[r2SCAN+rVV10] Ba3As4O (P2_1/c, #14): K/G = 2.03, speed of longitudinal sound waves = 3.24 km/s, transverse acoustic velocity = 1.77 km/s, average speed of sound = 1.97 km/s, Debye temperature TD = 193 K, amorphous limit of the lattice thermal conductivity = 0.41 W/m-K